First-principles data

| Compound | Symmetry | System | Method | Remark | Result |
|---|---|---|---|---|---|
| Ba3As2P | P-62m | (11-21) surface | r²SCAN | may be polar | specific surface energy 0.7 J/m^2 |
| Lu2MgS4 | Fd-3m | - | HSE06 | - | magnetization M 0.0 μB/atom |
| CaAu4Cd2 | I4/mmm | - | r²SCAN | - | D_calc 12.30 g/cm^3; formation energy with respect to competing phases -21 meV atom⁻¹; crystal binding energy relative to isolated atoms 3.05 eV per atom; density of states at the Fermi energy 0.27 per eV per atom |
| Ca6ZrO8 | Fm-3m | - | r²SCAN | - | calculated band gap 4.6 eV |
| Na2CoGeO4 | Pmn21 | - | r²SCAN+U | - | min ω_opt(Γ) 83 cm-1 |
| Sr2CuO3 (distrontium cuprate) | Immm | - | HSE06 | without scattering by spins | a-axis lattice thermal conductivity at 300 K (BTE, HSE06) 6.93 W/(m K); κL along b at 300 K (BTE, HSE06) 9.59 W/(m K); κL along c at 300 K (HSE06, phonon BTE) 8.18 W/(m K); mean phonon thermal conductivity κph at 300 K for isotopically pure material (Boltzmann transport, HSE06) 8.27 W/(m K); phonon thermal conductivity in the direction of highest conductivity at 300 K from HSE06 Boltzmann transport calculations 9.59 W/(m K) |
| chalcopyrite BeSiAs2 | - | - | r²SCAN | - | compression modulus 84 GPa |
| NaCu2PSe4 | I-42m | - | r²SCAN | - | magnetization M 0.0 μB/atom |